RPBE run on Nb (niobium) (Im-3m), stretched along [100], otherwise unconstrained (remark: past the first instability in r2SCAN) finished: true stress at 7.5% tensile strain = 9.94 GPa, true stress at 10% tensile strain = 12.6 GPa, true stress at 12.5% tensile strain = 14.4 GPa, true stress at 15% tensile strain = 15.7 GPa, true stress at 17.5% tensile strain = 16.4 GPa, true stress at 18.8% tensile strain = 16.1 GPa
r2SCAN+rVV10//rev-vdW-DF2 run on dissociation of adsorbed CH2C(CH)CH2 into adsorbed CH2C(C)CH2 and H on Ru(10-11) (remark: the same calculation in rev-vdW-DF2 missed its lab check) finished: forward activation barrier from the adsorbed reactant = 0.23 eV
r2SCAN+rVV10 run on bare W(110), reaction Hf(NMe2)4 → C8H23HfN4* + H* (by C-H scission; Hf(NMe2)4 = tetrakis(dimethylamido)hafnium) at a full inhibitor layer of 1,2,4-triazole (bound by triazole → C2H3N3*; 2.7 per nm²), less one molecule per cell,, 1.48 nm² cell finished: C–H distance between the reacting atoms in the transition state = 1.55 angstrom, H–W distance between the reacting atoms in the transition state = 1.78 angstrom, C–W distance between the reacting atoms in the transition state = 2.42 angstrom
r2SCAN+rVV10 run on hydroxylated α-cristobalite SiO2(101) (4.9 OH/nm², single silanols), etch step (*O)3SnF + H2O(g) → (*O)2SnF(OH)···*OH (H2O adding across the Sn-O back bond; Sn in place of the reacting Si atom), 1.63 nm² surface cell (remark: this method missed its lab check on barriers) finished: activation energy from the adsorbed state = 0.67 eV, transition state energy ETS referenced to the free reactants = -0.38 eV, Ea (reverse) = 0.34 eV
HSE06 hybrid DFT run on diamond cubic silicon (Fd-3m), Tc_{Si}, charge 0, spin 1/2, about D2d symmetry, nucleus: Si with 4 Si at 2.36 Å, 7.69 Å from the atom with the most spin, mean of 4 alike (remark: the isotropic part lacks core polarization) finished: isotropic ²⁹Si hyperfine parameter A_iso = -1.21 MHz, ²⁹Si anisotropic hyperfine parameter b (with A∥ = a + 2b) = -0.18 MHz
r2SCAN+rVV10 run on Si(001)-(2×1) with spectator H adatoms and a single P atom buried directly below the reaction site, reaction SiHCl3(g) → SiHCl2* + Cl* (dissociative adsorption) at the two atoms of one dimer (bare Si and bare Si), 2.36 nm² surface cell finished: transition-state interatomic distance of the Si–Si bond made in the reaction = 2.44 angstrom, d(Cl–Si) at the TS (bond formed) = 3.69 angstrom, TS bond length of the Si–Cl bond that is cleaved = 2.18 angstrom, lower bound on the imaginary frequency of the transition state = 42 cm^-1
r2SCAN+rVV10 run on AlN(10-10) with each surface Al terminated by one F and each surface N by one H, etch step *AlF + *N + HF(g) + H2O(g) → *AlF-F + *N-H + H2O(g) (HF splitting its H-F bond over AlF and N, with H2O as the proton's relay), 0.93 nm² surface cell (remark: not checked against measurements) finished: activation energy from the adsorbed state = 2.21 eV, transition state energy ETS referenced to the free reactants = 0.95 eV, Ea,rev (from adsorbed products) = 0.31 eV
r2SCAN on r2SCAN+rVV10 geometries run on uncovered (111) face of iridium, C atom (bonded to 3 H and Si; one of 3 alike) of intact adsorbed SiMe3(NMe2), 0.98 nm⁻² coverage finished: ground-state q_Bader(C) = -0.73 e, C Bader charge (core-hole state, incl. hole charge) = -1.46 e, Bader electrons gained by the adsorbate upon core-hole creation (overestimates the charge transfer) = 0.35, spread of the C 1s initial-state shifts across like atoms (highest minus lowest) = 0.17 eV